{"compound": "bare C54-TiSi2(001)", "system": "reaction Hf(NMe2)4 → C8H23HfN4* + H* (by C-H scission; Hf(NMe2)4 = tetrakis(dimethylamido)hafnium) at a full inhibitor layer of pyridine (bound by pyridine → C5H4N* + H*; 3.8 per nm²), 1.57 nm² cell, gas at 10 Pa", "method": "transition-state theory on optB88-vdW//r2SCAN+rVV10", "remark": "not checked against measurements; assumes that the H is carried off; the slab has a lower form; with estimated vibrations", "common logarithm of the net per-site reaction rate in s⁻¹ at 150 °C, competition from other reactions ignored": -25.1, "common logarithm of the net per-site reaction rate in s⁻¹ at 250 °C, competition from other reactions ignored": -21.7, "common logarithm of the net per-site reaction rate in s⁻¹ at 350 °C, competition from other reactions ignored": -19.4}
{"compound": "aqueous oxidation of the Ge-Ge bond of GeH3-GeH3 (a cluster model of germanium) by H2O2", "system": "concerted oxidation with 3 additional explicit waters, etchant concentration 1 mol L⁻¹", "method": "r2SCAN-D4/SMD//B3LYP-D4", "remark": "this method missed its lab check", "Gibbs free energy of association of the separated reactants into the reactant complex at 25 °C [kJ mol⁻¹]": 28.8, "Gibbs energy of the transition state relative to the separated reactants (2 Ge-O bonds form, Ge-Ge breaks, O-O breaks and 4 H transfers, 25 °C) [kJ/mol]": 113.6, "Gibbs energy ΔG of the post-reactive complex relative to the reactants at infinite separation (25 °C) [kJ mol⁻¹]": -326.8}
{"compound": "Hf0.25Zr0.75O2:Ge (6.25 cat%) in the monoclinic P21/c phase", "system": "stress-free, Zr23Hf7Ge2O64 SQS supercell, one configuration", "method": "DFT (r2SCAN)", "remark": "not checked against measurements", "calculated electronic band gap (counting any defect levels) [eV]": 4.1}
{"compound": "InGaZnO4 (amorphous)", "system": "Zn atom (bonded to 4 O at 1.94 to 2.07 Å), no defects, quench #5", "method": "DFT (r2SCAN)", "remark": "such values missed their lab check; a learned potential made the glass", "⁶⁷Zn NQCC (C_Q) [MHz]": 18.9, "EFG asymmetry parameter η": 0.75}
{"compound": "CH3Cl on Rh(111)", "method": "r2SCAN+rVV10//rev-vdW-DF2", "remark": "the same calculation in rev-vdW-DF2 missed its lab check on binding energies; the slab's lower magnetic state isn't used", "harmonic Gibbs free energy of adsorption at 10 Pa and 200 °C [eV]": 0.33, "harmonic Gibbs free energy of adsorption at 10 Pa and 300 °C [eV]": 0.55, "harmonic Gibbs free energy of adsorption at 10 Pa and 400 °C [eV]": 0.76}
{"compound": "OH⁻-induced splitting of the Si–N bond of the water-solvated silicon nitride cluster SiF3-NHSiH3", "system": "1 M etchant, 3 more waters treated explicitly, associative channel", "method": "B3LYP-D4/C-PCM", "remark": "this method missed its lab check; ωB97M-V's Si-N barriers are far below those from measured etch rates", "Gibbs free energy rise ΔG (25 °C, between the two barrier-defining points of ωB97M-V) [kJ mol⁻¹]": 56.9}
{"compound": "the reaction CH3OH* → CH3* + OH* on Si-terminated tetragonal WSi2(112)", "method": "r2SCAN+rVV10//rev-vdW-DF2", "remark": "the same calculation in rev-vdW-DF2 missed its lab check; a structure isn't fully relaxed", "activation energy (E_a) relative to the adsorbed reactant state [eV]": 0.80, "transition-state level on the energy profile, with the gas-phase reactant as zero [eV]": -0.07}
{"compound": "amorphous In-Zn mixed oxide with a molar In-to-Zn ratio of 1:3", "system": "Zn atom (neighbours O at 1.96, 1.96 and 2.08 Å; H at 1.67 Å; nearest metal Zn at 2.76 Å; 1.67 Å from the defect) at an O vacancy holding two H (charge +2; as one H on metal and a hydroxyl; the missing O was bonded to 1 In and 3 Zn; nearest metals Zn at 2.0 Å, Zn at 2.3 Å, Zn at 2.4 Å, In at 2.4 Å and Zn at 3.2 Å)", "method": "LAK ΔSCF on r2SCAN geometries", "remark": "not checked against measurements; a learned potential made the glass; without the cell's charged background, about 0.2 eV higher per unit of positive charge", "Zn 2p core-level binding energy shift relative to the Zn average in the defect-free film [eV]": 0.47}
{"compound": "Σ51 (117)[1-10] symmetric tilt grain boundary in rock-salt TiC", "method": "r2SCAN + Landauer transport", "remark": "this method missed its lab check on pure metals' clean boundaries", "specific resistance (resistance × area) [fΩ m²]": 12.0, "average reflection probability R [%]": 78.7, "Landauer G/A [×10¹⁵ S/m²]": 0.06583}
{"compound": "HfZrO4", "space_group": "Pc", "system": "La on Hf's site, polar orthorhombic phase, Hf and Zr in alternate (001) planes, charge +1, spin 1, about C1 symmetry, nucleus: La with 8 O at 2.29 to 3.04 Å, part of the defect, 4.7 Å from the atom with the most spin", "method": "PBEsol on HSE06 geometries", "remark": "a lower, rearranged state exists; the defect's images may have set the spin's place", "Voronoi spin population of the atom [electrons]": 0.049}
{"compound": "antipolar orthorhombic (Pbca) ZrO2 doped with 6.25 cat.% Al, charge-compensated by oxygen vacancies on 1.56% of the O sites", "system": "-1% biaxial strain relative to the polar phase's (001) plane, lowest-energy orientation for this phase, one Zr30Al2O63 SQS cell", "method": "DFT (LDA)", "remark": "not checked against measurements", "short lattice constant of the pseudocubic cell [angstrom]": 4.950, "b_pc (a_pc ≤ b_pc ≤ c_pc) [angstrom]": 5.049, "longest pseudocubic lattice parameter [angstrom]": 5.138}
{"compound": "gas-phase dissociative ionization e⁻ + NEt → CH3CHN + H⁺ + 2 e⁻", "system": "parent molecule: ethylnitrene", "method": "PBE0-D3(BJ)//ωB97X-D3(BJ)", "remark": "not checked against measurements", "minimum energy thermochemically required for the reaction at 0 K [eV]": 14.96}
{"compound": "reaction Ru(C2H5)Cp(CO)* → RuCp(CO)* + C2H5* on Ru(0001)", "method": "optB88-vdW//rev-vdW-DF2", "remark": "this method puts whole depositions too far uphill", "reaction energy relative to isolated adsorbed species, without coadsorbate interactions [eV]": -0.59}
{"compound": "gas-phase ion-pair formation e⁻ + 4-MeOC6H4NH2 → C7H7O⁺ (SMILES COc1cc[c]cc1) + NH2⁻ + e⁻", "system": "parent molecule: 4-methoxyaniline", "method": "PBE0-D3(BJ)//ωB97X-D3(BJ)", "remark": "not checked against measurements; a ground state's spin is unsure", "minimum energy thermochemically required for the reaction at 0 K [eV]": 11.86}
{"compound": "transition state of the gas-phase ligand exchange Pt(MeCp)(CH3)3 + AlH3 → PtH(MeCp)(CH3)2 + AlH2(CH3)", "system": "singlet channel, step 2 out of 2", "method": "ωB97X-D3(BJ)", "separation of the aluminum and carbon atoms between which the reaction forms a bond [angstrom]": 2.00, "Mayer bond order (MBO) of the Al–C bond created during the reaction": 0.91}
{"compound": "short-circuited MIM structure (insulator: wurtzite AlN(0001), electrodes: VN(001))", "system": "single-domain film of 8 cation layers, sharp interfaces, rocksalt VN electrodes strained to the film lattice", "method": "r2SCAN+rVV10", "remark": "the same calculation in HSE06 missed its lab check; the electrode is strained by up to 7.3%; an electrode reconstructed; sensitive to spin", "φ_Bn at the interface where P points from the electrode into the film [eV]": 2.00, "φ_Bn at the interface where P points from the film into the electrode [eV]": 2.11, "Φ_p (P pointing away from the interface) [eV]": 2.94, "hole SBH at the interface on the head side of the polarization vector [eV]": 2.82}
{"compound": "bare TiN(100)", "system": "reaction Hf(OiPr)4 → Hf(OiPr)3* + OiPr* (Hf(OiPr)4 = tetraisopropoxohafnium), 1.78 nm² cell", "method": "rev-vdW-DF2//r2SCAN+rVV10", "remark": "r2SCAN+rVV10 missed its lab check on barriers", "E_TS − E_IS, with the adsorbed state as initial state (IS) [eV]": 1.88, "E_TS − E(separated reactants) [eV]": -1.52}
{"compound": "α-quartz SiO2", "space_group": "P3221, #154", "system": "Zn(Si) center, charge -1, spin 1/2, about C2 symmetry, nucleus: O with 1 Si at 1.59 Å and 1 Zn at 1.86 Å, with the most spin, mean of 4 alike", "method": "r2SCAN on HSE06 geometries", "remark": "the sign means little, as η is near 1", "oxygen-17 quadrupole coupling constant (QCC) [MHz]": 4.21}
{"compound": "(111)-oriented CaF2 surface", "space_group": "Fm-3m, #225", "system": "fluorite-type structure, 15.7 Å slab, relaxed in the 1×1 cell, cut between atomic planes 1.57 Å apart, with F outermost on both sides, for the F atom 1.59 Å below the outermost atom", "method": "DFT (r2SCAN)", "outward relaxation relative to the bulk-terminated position [angstrom]": -0.02, "lateral atomic relaxation from the bulk-truncated position [angstrom]": 0.00, "Bader charge [e]": -0.85, "shortest fluorine-calcium distance [angstrom]": 2.336}
{"compound": "an extra In atom in amorphous Ta2O5", "system": "mean over cells' lowest sites", "method": "PBEsol on r2SCAN geometries", "remark": "not checked against measurements; a learned potential made the glass", "(3+/+) transition level above the valence band [eV]": 2.00}
{"compound": "substitutional B on Si sites at the Σ11 (113)[1-10] symmetric tilt grain boundary of fluorite-type NiSi2", "system": "A = 0.72 nm² per solute", "method": "DFT (r2SCAN)", "remark": "not checked against measurements; the solute relaxes over 1 Å off that site", "E_seg at the most stable segregation site, relative to a substitutional site in bulk NiSi2 (negative if bound) [eV]": -1.05}
{"compound": "gaseous Si(OH)(OEt)2", "system": "name: diethoxo(hydroxo)silicon", "method": "B2GP-PLYP-D3(BJ)//ωB97X-D3(BJ)", "remark": "not checked against measurements", "vertical IE [eV]": 7.55, "adiabatic ionization energy (AIE) [eV]": 5.98, "vertical electron affinity [eV]": 0.40, "EA_ad [eV]": 1.33, "VDE of the anion [eV]": 2.34}
{"compound": "reaction 4 RuSi(s) + Si2H6(g) → 2 Ru2Si3(s) + 3 H2(g)", "method": "RPBE//rev-vdW-DF2", "remark": "not checked against measurements", "reaction energy without zero-point or thermal corrections [eV]": -1.25, "ΔG_rxn (200 °C, each gas at 1 bar) [eV]": -2.17, "ΔG_rxn (300 °C, each gas at 1 bar) [eV]": -2.35, "ΔG_rxn (400 °C, each gas at 1 bar) [eV]": -2.52}
{"compound": "Al(CH3CH(CH2)CH3)2(ad) + RhF6(ad) → Al(CH3CH(CH2)CH3)2F(ad) + RhF5(ad) on RhAl(110) (Al/Rh-terminated)", "method": "RPBE//rev-vdW-DF2", "remark": "this method puts whole depositions too far uphill", "reaction energy relative to isolated adsorbed species, without coadsorbate interactions [eV]": -3.77}
{"compound": "free-standing ZrO2 slab (parent phase: polar orthorhombic Pca21, orientation: (101), cation layers: 6)", "system": "[001] polar axis, 1×2 in-plane supercell, 1 extra O²⁻ on the positive surface and 1 missing from the negative surface per 74 Å²", "method": "r2SCAN+rVV10", "remark": "not checked against measurements", "σ_surf along the 5.06 Å cell vector (tension-positive convention) [N/m]": -1.16, "surface stress τ transverse to the 5.06 Å unit-cell edge (τ > 0 tensile) [N/m]": 4.75, "unsigned shear surface stress along the cell's 5.06 Å side [N/m]": 0.28}
{"compound": "threefold-coordinated As atom (two Ga neighbors, one Al neighbor, one dangling bond) near the Al2O3/As-terminated GaAs(001) interface", "system": "1.0 Å into the GaAs from interface 2, the lower As-terminated (001) face of GaAs against Al2O3, total charge 0, reaction: among the atoms of As• + HF, a step that breaks As-H and Al-F and forms As-H and Al-F", "method": "r2SCAN + harmonic transition-state theory", "remark": "one path at one site in one model; a more direct path may be much lower; an end point may not be fully relaxed; more than one step, with one saddle converged; only H's modes are counted, with one too many at the saddle; no tunnelling; not checked against measurements", "k_H/k_D for the forward reaction at 125 °C": 0.9, "k_H/k_D for the forward reaction at 400 °C": 1.0, "KIE (k_H/k_D) of the reverse reaction at 125 °C": 1.0, "KIE (k_H/k_D) of the reverse reaction at 400 °C": 1.0}
{"compound": "aqueous-phase hydrolysis of the Si-O linkage by water in the Si(OH)3-OSiH3 cluster representing SiO2", "system": "6 additional explicit water molecules, pure water, associative mechanism", "method": "ωB97M-V/SMD//B3LYP-D4", "remark": "this method missed its lab check", "ΔE‡_elec(gas) contribution to ΔG‡ (25 °C) [kJ mol⁻¹]": -23.9, "continuum solvation component of the Gibbs free energy barrier at 25 °C [kJ mol⁻¹]": 22.2, "ZPE part of the Gibbs barrier (25 °C) [kJ mol⁻¹]": 20.4, "thermal enthalpy contribution to the Gibbs free energy of activation at 25 °C [kJ mol⁻¹]": -8.8, "entropic contribution (−TΔS‡) to the Gibbs free energy of activation at 25 °C [kJ mol⁻¹]": 68.1}
{"compound": "amorphous In-Ga-Zn oxide (In:Ga:Zn = 1:1:4)", "system": "O atom (bonded to 1 In, 1 Ga and 1 Zn; 2.89 Å from the defect) at an O vacancy (charge 0; the missing O was bonded to 2 Ga and 1 Zn; nearest metals Ga at 1.4 Å, Ga at 1.6 Å, Zn at 1.7 Å, Ga at 3.1 Å and Ga at 3.5 Å)", "method": "HSE06 on r2SCAN geometries", "remark": "such values missed their lab check; a learned potential made the glass; the sign means little, as η is near 1", "C_Q(¹⁷O) [MHz]": -3.41}
{"compound": "the gas-phase reaction PbH4 → PbH3 + H", "method": "a collision-limit estimate on PBE0-D3(BJ)", "remark": "not checked against measurements", "log10 of the upper-bound first-order rate constant (s⁻¹) in the high-pressure limit at 200 °C": -12.5, "log10 of the upper-bound first-order rate constant (s⁻¹) in the high-pressure limit at 300 °C": -7.3, "log10 of the upper-bound first-order rate constant (s⁻¹) in the high-pressure limit at 400 °C": -3.7}
{"compound": "an isolated pair of neutral Si and Se atoms", "system": "lowest electronic state found, the interaction energy over the bare nuclei's repulsion", "method": "scalar-relativistic r2SCAN", "remark": "not checked against measurements", "screening function φ(1.1 Å)": 0.00858, "screening function φ(1.2 Å)": 0.00597, "screening function φ(1.3 Å)": 0.00387, "screening function φ(1.4 Å)": 0.00222, "screening function φ(1.5 Å)": 0.000951, "screening function φ(1.6 Å)": 1.29e-05}
{"compound": "reaction Pt(acac)2(g) + 1/3 Si3H8(g) → PtSi(s) + 2 CH3C(O)CHCCH2(g) + 1/3 H2(g) + 2 H2O(g)", "system": "acac: acetylacetonate", "method": "rev-vdW-DF2", "remark": "this method missed its lab check, putting depositions too far uphill", "reaction energy without zero-point or thermal corrections [eV]": 0.74, "ΔG_rxn (200 °C, each gas at 1 bar) [eV]": -1.86, "ΔG_rxn (300 °C, each gas at 1 bar) [eV]": -2.37, "ΔG_rxn (400 °C, each gas at 1 bar) [eV]": -2.87}
{"compound": "Pca2₁ ZrO2 with 12.5% Ta on cation sites and 6.25% N on anion sites", "system": "stress-free, Zr28Ta4O60N4 SQS supercell, one configuration", "method": "hybrid DFT (HSE06)", "remark": "not checked against measurements", "average high-frequency dielectric constant ε_∞": 4.98}